DFT results

RuVSi (space group I4mm, no. 107) by DFT-PBEsol -> K_0 243 GPa
ordered GdAs₀.₂Sb₀.₈ (space group I4/mmm, no. 139) by DFT-PBEsol -> K_0 64 GPa
HfCo2B2 (space group I4/mmm) by DFT-PBEsol -> K_0 267 GPa
Al₄TiAg₃ (space group P4/mmm, no. 123) by MACE-MPA-0 (machine-learned potential) -> K_0 92 GPa